We ran ωB97M-V/SMD//B3LYP-D4 on Ge–H bond scission by HF(aq) in the Ge(GeH3)(SiH3)2–H cluster model of SiGe (direct reaction in 1 M etchant without forming an adduct, 3 extra explicit solvent waters) (remark: this method missed its lab check; ωB97M-V's barriers for Ge and SiGe are far above those from measured etch rates) and found that its free energy of activation ΔG_act (25 °C, max. rise from reactants or any prior minimum) is 149.5 kJ/mol, its common logarithm of the transition-state theory (TST) rate per bond per second in 1 molar etchant at 25 °C is -13.4 and its log_10 of the second-order transition-state theory rate constant per bond in M⁻¹ s⁻¹ (25 °C, dilute limit) is -13.4. We ran ωB97M-V/SMD//B3LYP-D4 on the aqueous cleavage of the Ga-O bond of Ga(OH)2(H2O)-OZn(OH)(H2O)2 (a cluster model of an oxide of In, Ga, Zn or Sn, such as IGZO or ITO) by OH⁻ (hydrolysis reaction, 3 additional explicit waters, etchant concentration 1 mol/L) (remark: this method missed its lab check; the metal has fewer neighbors than in many solids, so may react far more easily than its film; the metal may hold too few waters; ωB97M-V's barriers on metals are below measured ones; forms with a further bridge, which can be much lower, were left out) and found that its free energy of activation ΔG_act (25 °C, max. rise from reactants or any prior minimum) is 27.1 kJ/mol and its common logarithm of the transition-state theory (TST) rate per bond per second in 1 molar etchant at 25 °C is 8.1. We ran PBE0-D3(BJ)/SMD//B3LYP-D4 on the cleavage of the Si–O bond by aqueous F⁻ in the Si(OH)2F-OSi(OH)3 cluster model of SiO2 (no added explicit water, 1 mol L⁻¹ etchant, associative reaction path) (remark: this method missed its lab check; with so few waters the barrier may be far off) and found that its free energy of activation ΔG_act (25 °C, max. rise from reactants or any prior minimum) is 64.8 kJ/mol and its common logarithm of the transition-state theory (TST) rate per bond per second in 1 molar etchant at 25 °C is 1.4. When the breaking of the Si-O bond in a cluster model of SiGe oxide, SiF3-OGe(OH)3, on reaction with H3PO4 in the aqueous phase (3 additional explicit water molecules, 1 M etchant, associative pathway, not the lowest path found) is calculated with r2SCAN-D4/SMD//B3LYP-D4 (remark: this method missed its lab check), the free energy of activation ΔG_act (25 °C, max. rise from reactants or any prior minimum) is 52.2 kJ/mol. When the aqueous cleavage of the Si-Si bond of SiH(OSiH3)2-SiH3 (a cluster model of silicon's native oxide) by OH⁻ with N(CH3)4⁺ (3 further explicit waters, etchant at 1 mol/L, its parts already together, associative path) is calculated with LC-ωPBE-D3(BJ)/SMD//B3LYP-D4 (remark: this method missed its lab check), the free energy of activation ΔG_act (25 °C, max. rise from reactants or any prior minimum) is 31.4 kJ/mol and the log10(k_Eyring/s⁻¹) per bond at 25 °C with 1 mol/L pre-associated etchant is 7.3. When the aqueous cleavage of the Si-O bond of Si(OH)2-O in the ring Si(OH)2O(SiH2O)3 (a cluster model of SiO2) by HF with HCl (with 3 extra water molecules treated explicitly, 1 mol L⁻¹ preassembled etchant, via an associative pathway) is calculated with PBE0-D3(BJ)/SMD//B3LYP-D4 (remark: this method missed its lab check), the free energy of activation ΔG_act (25 °C, max. rise from reactants or any prior minimum) is 60.0 kJ/mol and the log10(k_Eyring/s⁻¹) per bond at 25 °C with 1 mol/L pre-associated etchant is 2.3. When aqueous Ge–H bond cleavage in GeH3-H by H2O with the assistance of NH3 (direct reaction in 1 M etchant without forming an adduct, 3 extra explicit solvent waters) is calculated with ωB97M-V/SMD//B3LYP-D4 (remark: this method missed its lab check; ωB97M-V's barriers for Ge and SiGe are far above those from measured etch rates), the free energy of activation ΔG_act (25 °C, max. rise from reactants or any prior minimum) is 151.0 kJ/mol, the common logarithm of the transition-state theory (TST) rate per bond per second in 1 molar etchant at 25 °C is -13.7 and the log_10 of the second-order transition-state theory rate constant per bond in M⁻¹ s⁻¹ (25 °C, dilute limit) is -13.7. We ran LC-ωPBE-D3(BJ)/SMD//B3LYP-D4 on the O-O-bond-conserving cleavage of the Si-N bond of Si(NH2)(OH)2-NHSiH3 by anionic HO2⁻ in water (cluster model of silicon nitride) (3 additional explicit water molecules, 1 M etchant, associative pathway, not the lowest path found) (remark: this method missed its lab check; ωB97M-V's Si-N barriers are far below those from measured etch rates) and found that its free energy of activation ΔG_act (25 °C, max. rise from reactants or any prior minimum) is 53.9 kJ/mol. We ran PBE0-D3(BJ)/SMD//B3LYP-D4 on aqueous H2O2/HCl oxidation of the edge SiF2-Si bond on an H-terminated Si10 cage representing Si(100) (3 extra waters included explicitly, relative to the preassociated etchant at 1 M, multistep oxidation path) (remark: this method missed its lab check) and found that its free energy of activation ΔG_act (25 °C, max. rise from reactants or any prior minimum) is 71.3 kJ/mol and its log10(k_Eyring/s⁻¹) per bond at 25 °C with 1 mol/L pre-associated etchant is 0.3. We ran r2SCAN-D4/SMD//B3LYP-D4 on OH⁻-mediated Ge–Si bond breaking with N(CH3)4⁺ participation in the SiGe model compound GeH(SiH3)2-SiH3 in water (3 additional explicit water molecules, 1 M preassociated etchant, direct pathway without adduct formation) (remark: this method missed its lab check; ωB97M-V's barriers for Ge and SiGe are far above those from measured etch rates) and found that its free energy of activation ΔG_act (25 °C, max. rise from reactants or any prior minimum) is 119.3 kJ/mol and its log10(k_Eyring/s⁻¹) per bond at 25 °C with 1 mol/L pre-associated etchant is -8.1. When Si nitride Si-N bond cleavage by HF2⁻ (Si(OH)3-NH2 cluster, aqueous phase) (no added explicit water, 1 mol L⁻¹ etchant, associative reaction path) is calculated with ωB97M-V/SMD//B3LYP-D4 (remark: this method missed its lab check; with so few waters the barrier may be far off; ωB97M-V's Si-N barriers are far below those from measured etch rates), the free energy of activation ΔG_act (25 °C, max. rise from reactants or any prior minimum) is 48.3 kJ/mol, the common logarithm of the transition-state theory (TST) rate per bond per second in 1 molar etchant at 25 °C is 4.3 and the log_10 of the second-order transition-state theory rate constant per bond in M⁻¹ s⁻¹ (25 °C, dilute limit) is 4.9. When the aqueous cleavage of the Si-O bond of Si(CH3)(OH)2-OSiH3 (a cluster model of a low-k organosilicate) by H2O2 (keeping its O-O bond) (3 additional explicit water molecules, 1 M etchant, associative mechanism) is calculated with PBE0-D3(BJ)/SMD//B3LYP-D4 (remark: this method missed its lab check), the free energy of activation ΔG_act (25 °C, max. rise from reactants or any prior minimum) is 96.4 kJ/mol and the common logarithm of the transition-state theory (TST) rate per bond per second in 1 molar etchant at 25 °C is -4.1. When the aqueous cleavage of the Si-O bond of SiH3-OH by OH⁻ (3 further explicit waters, etchant at 1 mol/L, associative path) is calculated with LC-ωPBE-D3(BJ)/SMD//B3LYP-D4 (remark: this method missed its lab check), the free energy of activation ΔG_act (25 °C, max. rise from reactants or any prior minimum) is 50.6 kJ/mol and the common logarithm of the transition-state theory (TST) rate per bond per second in 1 molar etchant at 25 °C is 3.9. When the breaking of the Al-P bond in a cluster model of AlP, AlCl2(H2O)-PH2, on reaction with HF in the aqueous phase (3 extra explicit H2O, [etchant] = 1 M, incoming ligand coordinates to the metal first) is calculated with DLPNO-CCSD(T)/CBS//B3LYP-D4 plus ωB97M-V/SMD solvation (remark: this method missed its lab check; the metal has fewer neighbors than in many solids, so may react far more easily than its film; the metal may hold too few waters; ωB97M-V's barriers on metals are below measured ones), the free energy of activation ΔG_act (25 °C, max. rise from reactants or any prior minimum) is 56.6 kJ/mol and the common logarithm of the transition-state theory (TST) rate per bond per second in 1 molar etchant at 25 °C is 2.9. When the aqueous scission of the aluminum–nitrogen bond in AlCl2(H2O)-NHAl(OH)2(H2O) (a molecular model for AlN) by HF in the presence of H3O⁺ (pathway with the new ligand coordinating to the metal first, 3 additional explicit waters, preformed etchant complex at 1 mol/L) is calculated with r2SCAN-D4/SMD//B3LYP-D4 (remark: this method missed its lab check; the metal has fewer neighbors than in many solids, so may react far more easily than its film; the metal may hold too few waters; ωB97M-V's barriers on metals are below measured ones; forms with a further bridge, which can be much lower, were left out), the free energy of activation ΔG_act (25 °C, max. rise from reactants or any prior minimum) is 56.5 kJ/mol and the log10(k_Eyring/s⁻¹) per bond at 25 °C with 1 mol/L pre-associated etchant is 2.9. When the aqueous cleavage of the B-O bond of B(OH)F-OSi(OH)3 (a cluster model of borosilicate glass) by OH⁻ with N(CH3)4⁺ (with 3 extra water molecules treated explicitly, 1 mol L⁻¹ preassembled etchant, via an associative pathway) is calculated with LC-ωPBE-D3(BJ)/SMD//B3LYP-D4 (remark: this method missed its lab check), the free energy of activation ΔG_act (25 °C, max. rise from reactants or any prior minimum) is 62.7 kJ/mol and the log10(k_Eyring/s⁻¹) per bond at 25 °C with 1 mol/L pre-associated etchant is 1.8. We ran PBE0-D3(BJ)/SMD//B3LYP-D4 on the aqueous cleavage of the Sn-N bond of SnF3-NHSn(OH)3 (a cluster model of the oxidised surface of a nitride of Sn) by F⁻ (3 further explicit waters, etchant at 1 mol/L, a path on which the metal first binds the new group) (remark: this method missed its lab check; a lower path may exist; the metal has fewer neighbors than in many solids, so may react far more easily than its film; the metal may hold too few waters; ωB97M-V's barriers on metals are below measured ones; forms with a further bridge, which can be much lower, were left out) and found that its free energy of activation ΔG_act (25 °C, max. rise from reactants or any prior minimum) is 111.5 kJ/mol and its common logarithm of the transition-state theory (TST) rate per bond per second in 1 molar etchant at 25 °C is -6.7. When the reaction of the OH⁻ anion with GeH2(SiH3)–SiH3 (model compound for SiGe) that cleaves the Ge–Si linkage in water (direct reaction in 1 M etchant without forming an adduct, 2 extra explicit solvent waters) is calculated with DLPNO-CCSD(T)/CBS//B3LYP-D4 plus ωB97M-V/SMD solvation (remark: this method missed its lab check; ωB97M-V's barriers for Ge and SiGe are far above those from measured etch rates), the free energy of activation ΔG_act (25 °C, max. rise from reactants or any prior minimum) is 113.6 kJ/mol and the common logarithm of the transition-state theory (TST) rate per bond per second in 1 molar etchant at 25 °C is -7.1. When hydrolysis of Si-O in the SiF2-O linkage of the SiF2O(SiH2O) ring (cluster model of strained SiO2) by water with H3PO4 assisting, in aqueous solution (3 additional explicit water molecules, 1 M etchant, associative mechanism) is calculated with LC-ωPBE-D3(BJ)/SMD//B3LYP-D4 (remark: this method missed its lab check; rough, as its top isn't a saddle), the free energy of activation ΔG_act (25 °C, max. rise from reactants or any prior minimum) is 28.3 kJ/mol and the common logarithm of the transition-state theory (TST) rate per bond per second in 1 molar etchant at 25 °C is 7.8. We ran PBE0-D3(BJ)/SMD//B3LYP-D4 on aqueous NH2O⁻-mediated cleavage of Si-B in SiH2(OH)-BH3⁻, a cluster mimicking B-doped silicon (direct reaction in 1 M etchant without forming an adduct, 3 extra explicit solvent waters) (remark: this method missed its lab check; continuum solvation is poor at so high a charge) and found that its free energy of activation ΔG_act (25 °C, max. rise from reactants or any prior minimum) is 116.9 kJ/mol and its common logarithm of the transition-state theory (TST) rate per bond per second in 1 molar etchant at 25 °C is -7.7. When the aqueous cleavage of the Si-C bond of Si(OH)F2-CH2SiH3 (a cluster model of SiC or SiCO) by two HF (3 further explicit waters, etchant at 1 mol/L, its parts already together, associative path) is calculated with PBE0-D3(BJ)/SMD//B3LYP-D4 (remark: this method missed its lab check; B3LYP-D4 and ωB97M-V disagree, so the saddle may be misplaced), the free energy of activation ΔG_act (25 °C, max. rise from reactants or any prior minimum) is 143.2 kJ/mol and the log10(k_Eyring/s⁻¹) per bond at 25 °C with 1 mol/L pre-associated etchant is -12.3. When the aqueous-phase scission of the Si-O linkage by H3PO4 with H3O⁺ in the Si(CH3)2(OH)-OSiH3 cluster representing a low-κ organosilicate dielectric (3 additional explicit water molecules, 1 M preassociated etchant, direct pathway without adduct formation) is calculated with ωB97M-V/C-PCM//B3LYP-D4 (remark: this method missed its lab check), the free energy of activation ΔG_act (25 °C, max. rise from reactants or any prior minimum) is 88.5 kJ/mol and the log10(k_Eyring/s⁻¹) per bond at 25 °C with 1 mol/L pre-associated etchant is -2.7. We ran r2SCAN-D4/SMD//B3LYP-D4 on the cleavage of the Si–H bond in the SiH(GeH3)(OH)–H cluster model of SiGe by OH⁻ in aqueous solution (3 additional explicit water molecules, 1 M etchant, associative mechanism) (remark: this method missed its lab check) and found that its free energy of activation ΔG_act (25 °C, max. rise from reactants or any prior minimum) is 54.4 kJ/mol and its common logarithm of the transition-state theory (TST) rate per bond per second in 1 molar etchant at 25 °C is 3.3. We ran r2SCAN-D4/SMD//B3LYP-D4 on the reaction of the HF2⁻ anion with ScCl2(H2O)–OSc(OH)2(H2O) (model compound for Sc2O3) that cleaves the Sc–O linkage in water (3 extra explicit H2O, [etchant] = 1 M, incoming ligand coordinates to the metal first) (remark: this method missed its lab check; the metal has fewer neighbors than in many solids, so may react far more easily than its film; the metal may hold too few waters; ωB97M-V's barriers on metals are below measured ones; forms with a further bridge, which can be much lower, were left out) and found that its free energy of activation ΔG_act (25 °C, max. rise from reactants or any prior minimum) is 47.5 kJ/mol and its common logarithm of the transition-state theory (TST) rate per bond per second in 1 molar etchant at 25 °C is 4.5. When water-induced Ge–O bond scission in aqueous Ge(OH)3-OGe(OH)3 (a molecular model of GeO2) (in pure water, 2 extra waters treated explicitly, associative pathway other than the most favorable one found) is calculated with PBE0-D3(BJ)/SMD//B3LYP-D4 (remark: this method missed its lab check), the free energy of activation ΔG_act (25 °C, max. rise from reactants or any prior minimum) is 54.5 kJ/mol. When the reaction of the NH2O⁻ anion with SiH2(OH)–GeH3 (model compound for SiGe) that cleaves the Si–Ge linkage in water (3 additional explicit water molecules, 1 M etchant, associative mechanism) is calculated with ωB97M-V/C-PCM//B3LYP-D4 (remark: this method missed its lab check; ωB97M-V's barriers for Ge and SiGe are far above those from measured etch rates), the free energy of activation ΔG_act (25 °C, max. rise from reactants or any prior minimum) is 37.7 kJ/mol and the common logarithm of the transition-state theory (TST) rate per bond per second in 1 molar etchant at 25 °C is 6.2. When the aqueous cleavage of the Si-Si bond of SiF3-SiF3 (a cluster model of silicon) by OH⁻ (3 further explicit waters, etchant at 1 mol/L, an alternative to the lowest path found, associative path) is calculated with LC-ωPBE-D3(BJ)/SMD//B3LYP-D4 (remark: this method missed its lab check), the free energy of activation ΔG_act (25 °C, max. rise from reactants or any prior minimum) is 55.9 kJ/mol. When the reaction of the HF2⁻ anion with HfF3–OHf(OH)3 (model compound for HfO2) that cleaves the Hf–O linkage in water (3 extra explicit H2O, [etchant] = 1 M, incoming ligand coordinates to the metal first) is calculated with r2SCAN-D4/SMD//B3LYP-D4 (remark: this method missed its lab check; the metal has fewer neighbors than in many solids, so may react far more easily than its film; the metal may hold too few waters; ωB97M-V's barriers on metals are below measured ones; forms with a further bridge, which can be much lower, were left out), the free energy of activation ΔG_act (25 °C, max. rise from reactants or any prior minimum) is 54.0 kJ/mol and the common logarithm of the transition-state theory (TST) rate per bond per second in 1 molar etchant at 25 °C is 3.3. When the aqueous cleavage of the Si-O bond of Si(OH)2-O in the ring Si(OH)2O(SiH2O)3 (a cluster model of SiO2) by H2PO4⁻ (3 further explicit waters, etchant at 1 mol/L, an alternative to the lowest path found, associative path) is calculated with PBE0-D3(BJ)/SMD//B3LYP-D4 (remark: this method missed its lab check), the free energy of activation ΔG_act (25 °C, max. rise from reactants or any prior minimum) is 68.4 kJ/mol. When the cleavage of the Ge-H bond of GeH2(GeH3)-H (a cluster model of germanium) by OH⁻ with N(CH3)4⁺ in aqueous solution (+3 explicit H2O, [preassociated etchant] = 1 M, direct path, no adduct, not the lowest found) is calculated with PBE0-D3(BJ)/SMD//B3LYP-D4 (remark: this method missed its lab check; ωB97M-V's barriers for Ge and SiGe are far above those from measured etch rates), the free energy of activation ΔG_act (25 °C, max. rise from reactants or any prior minimum) is 119.9 kJ/mol. When water-induced Hf–O bond scission in aqueous HfF3-OHf(OH)3 (a molecular model of HfO2) (microsolvated by 3 additional waters, hydrolysis in pure water) is calculated with PBE0-D3(BJ)/SMD//B3LYP-D4 (remark: this method missed its lab check; the metal has fewer neighbors than in many solids, so may react far more easily than its film; the metal may hold too few waters; ωB97M-V's barriers on metals are below measured ones; forms with a further bridge, which can be much lower, were left out), the free energy of activation ΔG_act (25 °C, max. rise from reactants or any prior minimum) is 58.0 kJ/mol and the lg(k/s⁻¹) per bond from Eyring theory in pure H2O at 25 °C is 2.6. When the reaction of the H2F3⁻ anion with Si(OH)F2–OSi(OH)3 (model compound for SiO2) that cleaves the Si–O linkage in water (3 additional explicit water molecules, 1 M etchant, associative mechanism) is calculated with r2SCAN-D4/SMD//B3LYP-D4 (remark: this method missed its lab check), the free energy of activation ΔG_act (25 °C, max. rise from reactants or any prior minimum) is 24.7 kJ/mol and the common logarithm of the transition-state theory (TST) rate per bond per second in 1 molar etchant at 25 °C is 8.5.